First-principles data

Formula & Space group & Method & Result \\
\hline
Ba$_{2}$GeTe$_{4}$ & Ama2, no. 40 & r2SCAN+SOC & spin splitting of the valence band 0.00 meV; spin-orbit-induced spin splitting in the conduction band 0.00 meV \\
Sc4N2S3 & C2/m & r2SCAN+SOC & spin splitting of the valence band 0.00 meV; k-linear spin-splitting coefficient of the valence band 0.00 eV Å; spin-orbit-induced spin splitting in the conduction band 0.00 meV; spin-splitting strength α in the conduction band 0.00 eV Å \\
BaHg(SeO$_{3}$)$_{2}$ & R-3, no. 148 & r2SCAN+SOC & spin splitting of the valence band 0.00 meV; k-linear spin-splitting coefficient of the valence band 0.00 eV Å; spin-orbit-induced spin splitting in the conduction band 0.00 meV; spin-splitting strength α in the conduction band 0.00 eV Å \\
Au(O$_{2}$)Cl & C2/c, no. 15 & r2SCAN+SOC & spin splitting of the valence band 0.00 meV; k-linear spin-splitting coefficient of the valence band 0.00 eV Å; spin-orbit-induced spin splitting in the conduction band 0.00 meV; spin-splitting strength α in the conduction band 0.00 eV Å \\
Pb(SeH)Br & C2/m, no. 12 & r2SCAN+SOC & spin splitting of the valence band 0.00 meV; k-linear spin-splitting coefficient of the valence band 0.00 eV Å; spin-orbit-induced spin splitting in the conduction band 0.00 meV; spin-splitting strength α in the conduction band 0.00 eV Å \\
Tl$_{3}$Bi$_{2}$ScS$_{6}$ & C2/m, no. 12 & r2SCAN+SOC & spin splitting of the valence band 0.00 meV; k-linear spin-splitting coefficient of the valence band 0.00 eV Å; spin-orbit-induced spin splitting in the conduction band 0.00 meV; spin-splitting strength α in the conduction band 0.00 eV Å \\
Tl$_{2}$Sr$_{3}$O$_{6}$ & Pbam, no. 55 & r2SCAN+SOC & spin splitting of the valence band 0.00 meV; k-linear spin-splitting coefficient of the valence band 0.00 eV Å; spin-orbit-induced spin splitting in the conduction band 0.00 meV; spin-splitting strength α in the conduction band 0.00 eV Å \\
BaPa2N4 & Fd-3m & r2SCAN+SOC & spin splitting of the valence band 0.00 meV; k-linear spin-splitting coefficient of the valence band 0.00 eV Å; spin-orbit-induced spin splitting in the conduction band 0.00 meV; spin-splitting strength α in the conduction band 0.00 eV Å \\
KRhO$_{2}$ & R-3m, no. 166 & r2SCAN+SOC & spin splitting of the valence band 0.00 meV; k-linear spin-splitting coefficient of the valence band 0.00 eV Å; spin-orbit-induced spin splitting in the conduction band 0.00 meV; spin-splitting strength α in the conduction band 0.00 eV Å \\
ZnCrO4 & Cmcm & r2SCAN+SOC & spin splitting of the valence band 0.00 meV; k-linear spin-splitting coefficient of the valence band 0.00 eV Å; spin-orbit-induced spin splitting in the conduction band 0.00 meV; spin-splitting strength α in the conduction band 0.00 eV Å \\
CsZnScSe3 & Cmcm & r2SCAN+SOC & spin splitting of the valence band 0.00 meV; k-linear spin-splitting coefficient of the valence band 0.00 eV Å; spin-orbit-induced spin splitting in the conduction band 0.00 meV; spin-splitting strength α in the conduction band 0.00 eV Å \\
(H$_{3}$O)AsF$_{6}$ & P-1, no. 2 & r2SCAN+SOC & spin splitting of the valence band 0.00 meV; k-linear spin-splitting coefficient of the valence band 0.00 eV Å; spin-orbit-induced spin splitting in the conduction band 0.00 meV; spin-splitting strength α in the conduction band 0.00 eV Å \\